Simulation summary

Q: What does r²SCAN+rVV10 give for Zr2Se3S (Pmn21)?
A: The hole density of states mass is 0.87 m_e, the effective density of valence states at 300 K is 2e+19 per cm³ and the distance to the next valence band is 0.00 eV.